We ran PET-OMat-S (machine-learned potential) on Fe₆PtPdNi₄ [P4mm] and found that its bulk modulus B0 is 162 GPa.
When La₃ScAs₄Te₄ [Pm] is calculated with WC (remark: doubtful: it includes the strain energy of another functional's geometry), the heat of formation is -1.25 eV per atom.
When Sn substituting for Al (Sn_Al) (next to 4 N) in Al₅N₄As [Cm] (1 in 15) is calculated with HSE06 hybrid DFT, the DOS near EF (about ±0.4 eV) is 0.050 states/eV per atom.
When dizirconium silicide [P6̄2m] is calculated with r2SCAN+SOC, the computed energy band gap is 0.00 eV. In experiments on Zr2Si (tetragonal, I4/mcm), the band gap is 0 eV (metallic, no gap).
When Mg₂Zn₆Se₃STe₄ [Fmm2] is calculated with HSE06 hybrid DFT, the energy of mixing ΔE_mix (reference states: MgZn₃Se₂Te₂ and MgZn₃S₂Te₂, both in space group Pmm2) is 4.775 meV per atom.
We ran revTPSS on a neutral Fe-on-Al antisite in Zr6FeAl2 [P-62m] (27-atom cell) and found that its DOS near EF (about ±0.4 eV) is 1.132 states/eV per atom.
We ran HSE06 hybrid DFT on Ba₂Au₄ZnGe₃ [P4̄m2] and found that its bulk modulus B0 is 68 GPa.
We ran r2SCAN+rVV10 on Lu substituting for Nb (Lu_Nb) in monoclinic lanthanum niobate (1 in 4) and found that its substitutional energy is 3.71 eV.
We ran r2SCAN+rVV10 on Pb substituting for Al in a sheet of AlCl3 (1 in 8) and found that its VBM depth below vacuum is 6.95 eV.
We ran r2SCAN meta-GGA on the (10-10) surface of Pd7Cu4Ga [P-3m1] (3.7 Å film) and found that its surface formation energy is 1.71 J/m^2.
When a (10-10) film of Nb4V2C3 (about 9 Å thick ({11-20} on the underlying hexagonal axes), with Hf for the outermost Nb) is calculated with HISS, the computed energy band gap is 0.00 eV.
We ran r2SCAN+D3(BJ) on In substituting for Sn in TiSn2PtS8 [P-3m1] (1 in 6) and found that its computed largest spacing between adjacent energy levels near the Fermi level is 0.365 eV and its computed energy of the lowest unoccupied state relative to the highest occupied state is 0.000 eV.